First-principles data

crystal  case  method  remark  core-level C 1s binding-energy shift (relative to the mean line inside the 4H-SiC without the defect) [eV]  initial-state part of the C 1s shift (relative to the mean line inside the 4H-SiC without the defect) [eV]  final-state (screening) part of the C 1s shift (relative to the mean line inside the 4H-SiC without the defect) [eV]
SiO2 on the polar faces of 4H-SiC (model 4)  C atom (bonded to 1 N at 1.56 Å and 3 Si at 1.93 to 1.95 Å; bonded to the added N; 1.3 Å into the 4H-SiC from the interface at the Si face (0001) of 4H-SiC) at a C dangling bond (backed by three C, a C on a Si site of the top layer) with N in place of the C (charge 0; 0.9 Å into the 4H-SiC from the interface at the Si face (0001) of 4H-SiC) in a stack  PBEsol ΔSCF on HSE06 geometries  atoms' shifts narrowly missed their lab check; one small model of the interface  1.22  1.18  0.04